Simulation summary

rock-salt ScN in Fm-3m; G0W0 from r2SCAN; calculated spin-orbit-corrected G0W0 minimum direct gap 2.11 eV; calculated Eg,dir − Eg (G0W0+SOC) 1.02 eV
Cd2SiS4 in I-42m; G0W0 from r2SCAN (with r2SCAN's spin-orbit coupling added); calculated spin-orbit-corrected G0W0 minimum direct gap 4.09 eV; calculated Eg,dir − Eg (G0W0+SOC) 0.43 eV
α-NaFeO2-type KBiS₂; G0W0 from r2SCAN (with r2SCAN's spin-orbit coupling added); calculated spin-orbit-corrected G0W0 minimum direct gap 2.11 eV; calculated Eg,dir − Eg (G0W0+SOC) 0.33 eV
rhombohedral CaBi₂Se₄ (calcium bismuth selenide) in R-3m; G0W0 from r2SCAN (with r2SCAN's spin-orbit coupling added); calculated spin-orbit-corrected G0W0 minimum direct gap 0.77 eV; calculated Eg,dir − Eg (G0W0+SOC) 0.00 eV
BiAsO4 in I41/a; G0W0 from r2SCAN (with r2SCAN's spin-orbit coupling added); calculated spin-orbit-corrected G0W0 minimum direct gap 4.50 eV; calculated Eg,dir − Eg (G0W0+SOC) 0.11 eV
tetragonal ordered ZnTe₀.₂S₀.₈ in I-4m2; G0W0 from r2SCAN (with r2SCAN's spin-orbit coupling added); calculated spin-orbit-corrected G0W0 minimum direct gap 2.41 eV; calculated Eg,dir − Eg (G0W0+SOC) 0.00 eV
tetragonal ordered ZnTe₀.₂Se₀.₈ in I-4m2; G0W0 from r2SCAN (with r2SCAN's spin-orbit coupling added); calculated spin-orbit-corrected G0W0 minimum direct gap 2.22 eV; calculated Eg,dir − Eg (G0W0+SOC) 0.00 eV
orthorhombic CaInBr₃ (calcium indium bromide) in Cmcm; G0W0 from r2SCAN (with r2SCAN's spin-orbit coupling added); calculated spin-orbit-corrected G0W0 minimum direct gap 5.19 eV; calculated Eg,dir − Eg (G0W0+SOC) 0.28 eV
Sr5Bi3N in I4/mcm; G0W0 from r2SCAN (with r2SCAN's spin-orbit coupling added); calculated spin-orbit-corrected G0W0 minimum direct gap 1.02 eV; calculated Eg,dir − Eg (G0W0+SOC) 0.02 eV
monoclinic RbV₃O₈ (rubidium vanadium oxide) in P2₁/m; G0W0 from r2SCAN (with r2SCAN's spin-orbit coupling added); calculated spin-orbit-corrected G0W0 minimum direct gap 3.80 eV; calculated Eg,dir − Eg (G0W0+SOC) 0.15 eV
monoclinic Ba₂LaTaO₆ (barium lanthanum tantalum oxide) in C2/m; G0W0 from r2SCAN (with r2SCAN's spin-orbit coupling added); calculated spin-orbit-corrected G0W0 minimum direct gap 5.68 eV; calculated Eg,dir − Eg (G0W0+SOC) 0.11 eV
triclinic TeSe in P1; G0W0 from r2SCAN (with r2SCAN's spin-orbit coupling added); calculated spin-orbit-corrected G0W0 minimum direct gap 0.87 eV; calculated Eg,dir − Eg (G0W0+SOC) 0.04 eV